{"formula": "AlInZn3Se6", "sg": "R3", "xc": "PET-OMat-S (machine-learned potential)", "elastic stiffness coefficient c44 [GPa]": 19.27, "ν_H": 0.260, "longitudinal wave speed c_L in a polycrystal [km/s]": 3.707, "speed of sound (shear waves, polycrystal) [km/s]": 2.111, "Debye temperature (elastic) [K]": 236.9}
{"formula": "RhNaRb2I6", "sg": "P-3m1", "xc": "PET-MAD-S 1.6 (machine-learned potential)", "elastic stiffness coefficient c44 [GPa]": 1.45, "frequency of the highest optical mode at Γ in the computed cell [cm⁻¹]": 208.1, "ν_H": 0.306, "longitudinal wave speed c_L in a polycrystal [km/s]": 1.843, "speed of sound (shear waves, polycrystal) [km/s]": 0.974, "Debye temperature (elastic) [K]": 93.89}
{"formula": "Zn4WTi", "sg": "P4/mmm", "xc": "MACE-MPA-0 (machine-learned potential)", "remark": "doubtful: it relaxed to a cell whose proportions differ from the given one's by over 8%", "elastic stiffness coefficient c44 [GPa]": 101.7, "ν_H": 0.323, "longitudinal wave speed c_L in a polycrystal [km/s]": 4.736, "speed of sound (shear waves, polycrystal) [km/s]": 2.423, "Debye temperature (elastic) [K]": 331.1}
{"formula": "VWMoRu", "sg": "F-43m", "xc": "LDA", "elastic stiffness coefficient c44 [GPa]": 118.7, "ν_H": 0.319, "longitudinal wave speed c_L in a polycrystal [km/s]": 6.062, "speed of sound (shear waves, polycrystal) [km/s]": 3.124, "Debye temperature (elastic) [K]": 431.4}
{"formula": "BaCaCu2P2", "sg": "P-3m1", "xc": "PET-OMat-S (machine-learned potential)", "elastic stiffness coefficient c44 [GPa]": 38.17, "ν_H": 0.222, "longitudinal wave speed c_L in a polycrystal [km/s]": 5.053, "speed of sound (shear waves, polycrystal) [km/s]": 3.022, "Debye temperature (elastic) [K]": 361.0}
{"formula": "HgCd2S2Te", "sg": "P3m1", "xc": "PET-MAD-S 1.6 (machine-learned potential)", "elastic stiffness coefficient c44 [GPa]": 12.09, "ν_H": 0.365, "longitudinal wave speed c_L in a polycrystal [km/s]": 3.397, "speed of sound (shear waves, polycrystal) [km/s]": 1.564, "Debye temperature (elastic) [K]": 171.6}
{"formula": "Ca4AsS2Cl", "sg": "I4/mmm", "xc": "MACE-MPA-0 (machine-learned potential)", "elastic stiffness coefficient c44 [GPa]": 26.56, "ν_H": 0.234, "longitudinal wave speed c_L in a polycrystal [km/s]": 5.814, "speed of sound (shear waves, polycrystal) [km/s]": 3.429, "Debye temperature (elastic) [K]": 387.6}
{"formula": "Al2In3P5", "sg": "R3m", "xc": "PET-OMat-S (machine-learned potential)", "elastic stiffness coefficient c44 [GPa]": 32.28, "ν_H": 0.270, "empirical-model Hv [GPa]": 5.486, "longitudinal wave speed c_L in a polycrystal [km/s]": 5.497, "speed of sound (shear waves, polycrystal) [km/s]": 3.086, "Debye temperature (elastic) [K]": 354.1}
{"formula": "Pd2IrMg6", "sg": "P-3m1", "xc": "PET-OMAD-S (machine-learned potential)", "elastic stiffness coefficient c44 [GPa]": 18.62, "ν_H": 0.333, "longitudinal wave speed c_L in a polycrystal [km/s]": 4.215, "speed of sound (shear waves, polycrystal) [km/s]": 2.109, "Debye temperature (elastic) [K]": 273.7}
{"formula": "InZnTlCl6", "sg": "P312", "xc": "PET-MAD-S 1.6 (machine-learned potential)", "elastic stiffness coefficient c44 [GPa]": 7.31, "ν_H": 0.330, "longitudinal wave speed c_L in a polycrystal [km/s]": 2.946, "speed of sound (shear waves, polycrystal) [km/s]": 1.484, "Debye temperature (elastic) [K]": 161.0}
{"formula": "IrScMgGe", "sg": "F-43m", "xc": "GGA-PBEsol", "elastic stiffness coefficient c44 [GPa]": 87.66, "ν_H": 0.392}
{"formula": "AuBa2As", "sg": "R-3m", "xc": "PET-MAD-S 1.6+D3(BJ) (machine-learned potential)", "elastic stiffness coefficient c44 [GPa]": 24.05, "ν_H": 0.249, "longitudinal wave speed c_L in a polycrystal [km/s]": 2.941, "speed of sound (shear waves, polycrystal) [km/s]": 1.701, "Debye temperature (elastic) [K]": 169.2}
{"formula": "ZnCuTiMg", "sg": "F-43m", "xc": "HISS", "elastic stiffness coefficient c44 [GPa]": 78.03, "ν_H": 0.265, "longitudinal wave speed c_L in a polycrystal [km/s]": 5.596, "speed of sound (shear waves, polycrystal) [km/s]": 3.166, "Debye temperature (elastic) [K]": 423.1}
{"formula": "TiPdPt", "sg": "P63/mmc", "xc": "PET-OMAD-S (machine-learned potential)", "elastic stiffness coefficient c44 [GPa]": 39.49, "ν_H": 0.363, "longitudinal wave speed c_L in a polycrystal [km/s]": 4.690, "speed of sound (shear waves, polycrystal) [km/s]": 2.173, "Debye temperature (elastic) [K]": 295.2}
{"formula": "Zn3Cu2O5", "sg": "R3m", "xc": "SevenNet-0 (machine-learned potential)", "elastic stiffness coefficient c44 [GPa]": 22.64, "ν_H": 0.403, "longitudinal wave speed c_L in a polycrystal [km/s]": 5.411, "speed of sound (shear waves, polycrystal) [km/s]": 2.177, "Debye temperature (elastic) [K]": 319.6}
{"formula": "SrHfCoAs2", "sg": "I-4m2", "xc": "PET-OMat-S (machine-learned potential)", "elastic stiffness coefficient c44 [GPa]": 20.75, "ν_H": 0.326, "longitudinal wave speed c_L in a polycrystal [km/s]": 3.669, "speed of sound (shear waves, polycrystal) [km/s]": 1.864, "Debye temperature (elastic) [K]": 223.1}
{"formula": "NiLaGe", "sg": "I41md", "xc": "PET-OMat-S (machine-learned potential)", "elastic stiffness coefficient c44 [GPa]": 22.71, "ν_H": 0.374, "longitudinal wave speed c_L in a polycrystal [km/s]": 4.059, "speed of sound (shear waves, polycrystal) [km/s]": 1.819, "Debye temperature (elastic) [K]": 220.6}
{"formula": "ZnMoTiHf", "sg": "P4mm", "xc": "PET-OMat-S (machine-learned potential)", "elastic stiffness coefficient c44 [GPa]": 23.20, "ν_H": 0.371, "longitudinal wave speed c_L in a polycrystal [km/s]": 4.182, "speed of sound (shear waves, polycrystal) [km/s]": 1.891, "Debye temperature (elastic) [K]": 245.7}
{"formula": "CoPt4Ni", "sg": "P4/mmm", "xc": "MACE-MPA-0 (machine-learned potential)", "elastic stiffness coefficient c44 [GPa]": 104.1, "ν_H": 0.341, "longitudinal wave speed c_L in a polycrystal [km/s]": 4.544, "speed of sound (shear waves, polycrystal) [km/s]": 2.230, "Debye temperature (elastic) [K]": 307.4}
{"formula": "ZnScY2", "sg": "P4mm", "xc": "PET-OMat-S (machine-learned potential)", "elastic stiffness coefficient c44 [GPa]": 35.93, "ν_H": 0.256, "longitudinal wave speed c_L in a polycrystal [km/s]": 4.280, "speed of sound (shear waves, polycrystal) [km/s]": 2.452, "Debye temperature (elastic) [K]": 274.4}
{"formula": "NbTaVC3", "sg": "P4mm", "xc": "PET-OMat-S (machine-learned potential)", "elastic stiffness coefficient c44 [GPa]": 141.2, "ν_H": 0.253, "longitudinal wave speed c_L in a polycrystal [km/s]": 7.494, "speed of sound (shear waves, polycrystal) [km/s]": 4.307, "Debye temperature (elastic) [K]": 646.6}
{"formula": "CdNa2STe", "sg": "P3m1", "xc": "MACE-MPA-0 (machine-learned potential)", "elastic stiffness coefficient c44 [GPa]": 10.70, "ν_H": 0.295, "longitudinal wave speed c_L in a polycrystal [km/s]": 3.201, "speed of sound (shear waves, polycrystal) [km/s]": 1.725, "Debye temperature (elastic) [K]": 189.8}
{"formula": "Ba3In4O9", "sg": "R32", "xc": "GGA-PBEsol", "elastic stiffness coefficient c44 [GPa]": 25.74, "ν_H": 0.335, "longitudinal wave speed c_L in a polycrystal [km/s]": 5.006, "speed of sound (shear waves, polycrystal) [km/s]": 2.496, "Debye temperature (elastic) [K]": 335.9}
{"formula": "Ga5IrTa", "sg": "P4/mmm", "xc": "GGA-PBEsol", "elastic stiffness coefficient c44 [GPa]": 54.67, "ν_H": 0.382, "longitudinal wave speed c_L in a polycrystal [km/s]": 4.210, "speed of sound (shear waves, polycrystal) [km/s]": 1.839, "Debye temperature (elastic) [K]": 244.5}